Calculated properties

DFT-HSE06 run on tetragonal AsO4Ta in I41/a finished: lowest optical phonon frequency at Γ (imaginary shown as negative) = -191.5 cm-1
PET-OMat-S+D3(BJ) (machine-learned potential) run on monoclinic O2Sc in C2/m, uniaxial [100] strain of -1.5% finished: lowest optical phonon frequency at Γ (imaginary shown as negative) = 188.9 cm-1
rVV10 run on trigonal HfTe2 in P-3m1, 1 GPa finished: lowest optical phonon frequency at Γ (imaginary shown as negative) = 89.05 cm-1
rVV10 run on MgZr2Al in P4/mmm finished: lowest optical phonon frequency at Γ (imaginary shown as negative) = 153.2 cm-1
DFT-PBEsol run on tetragonal Cu2I4Zn in P-42m finished: lowest optical phonon frequency at Γ (imaginary shown as negative) = 50.69 cm-1, average electronic part of the relative permittivity = 5.910, long-wavelength index of refraction (isotropic average) = 2.431
DFT-r2SCAN run on MgY4Se7 in Cm, +3% uniaxial strain along [010], other dimensions held (remark: doubtful: this method may have relaxed the cell to another structure than the given one) finished: lowest optical phonon frequency at Γ (imaginary shown as negative) = 35.79 cm-1, average electronic part of the relative permittivity = 7.079
DFT-r2SCAN run on rhombohedral O2VW in R-3m finished: lowest optical phonon frequency at Γ (imaginary shown as negative) = 140.8 cm-1
DFT-PBEsol run on LaAuGa6 in P4/mmm finished: lowest optical phonon frequency at Γ (imaginary shown as negative) = 45.14 cm-1
DFT-r2SCAN run on trigonal Ga2N2Ti3V in P3m1 finished: lowest optical phonon frequency at Γ (imaginary shown as negative) = 96.28 cm-1
DFT-PBEsol run on ZrTiFe4 in F-43m (remark: doubtful) finished: lowest optical phonon frequency at Γ (imaginary shown as negative) = 176.9 cm-1
DFT-PBEsol run on trigonal S2TeZn3 in P3m1 finished: lowest optical phonon frequency at Γ (imaginary shown as negative) = 43.57 cm-1
DFT-PBEsol run on LiCuGa2Se2S2 in C2, -2.4% biaxial strain in the (010) plane finished: lowest optical phonon frequency at Γ (imaginary shown as negative) = 69.51 cm-1